Computed values

monoclinic zirconium oxide (space group P2$_{1}$/c), Au dopant on a Zr site, charge +2, spin 1/2, about C1 symmetry, nucleus: O with 1 Au at 2.01 Å and 2 Zr at 2.18 to 2.26 Å, 2.64 Å from the atom with the most spin | r2SCAN on HSE06 geometries (remark: in a test radical the isotropic part was over 25% off the all-electron value) | ¹⁷O isotropic hyperfine coupling constant: -8.17 MHz | axial component of the ¹⁷O hyperfine tensor, (A∥ − A$_{iso}$)/2: -8.50 MHz
GaN(10-10) with one OH on each top Ga and one H on each top N, recoil ejection of NH from the surface, recoil: 8.318 eV to whole NH, direction: outward normal, N-Ga bonds to surface: 3, depth of group's N below highest atom: 2.22 Å, cell: 0.99 nm², temperature: 0 K, one trajectory | r2SCAN molecular dynamics | outward z-displacement of NH at time 5.36 fs: 0.54 angstrom | outward z-displacement of NH at time 11.88 fs: 1.06 angstrom | outward z-displacement of NH at time 20.65 fs: 1.51 angstrom | outward z-displacement of NH at time 36.99 fs: 2.02 angstrom | outward z-displacement of NH at time 55.36 fs: 2.51 angstrom | outward z-displacement of NH at time 80.17 fs: 3.01 angstrom
β-Si$_{3}$N$_{4}$(10-10) with 4.5 NH$_{2}$/nm² and 4.5 NH/nm², band of the twist of NH2 bonded to Hf and Si (mixed with the wag of NH2 bonded to Hf and Si; one mode per cell) at the reacting site after the step N-H* + HfCl4 → N-HfCl3* + HCl, 1.3 nm² surface cell | DFT (PBEsol) (remark: such values missed their lab check in r2SCAN+rVV10; the product may have lower forms) | ν̃_harm: 1092 cm⁻¹
reaction Mo(PhEt)2* → Mo(cyclo[C(CHCH3)CHCHCHCHCH])(PhEt)* + H* on Mo(321) precovered with 7.8 H per nm², 1.67 nm² cell, PhEt: ethylbenzene | harmonic transition-state theory on r2SCAN+rVV10//rev-vdW-DF2 (remark: the same calculation in rev-vdW-DF2 missed its lab check on clean surfaces' barriers; an adsorbate's ring lies on the surface, and has nearly left its metal; may be too fast, as any rise to the separated fragments isn't counted) | log₁₀ of the forward rate constant k$_{f}$ (s⁻¹) at 200 °C: 8.0 | log₁₀ of the forward rate constant k$_{f}$ (s⁻¹) at 300 °C: 8.8 | log₁₀ of the forward rate constant k$_{f}$ (s⁻¹) at 400 °C: 9.4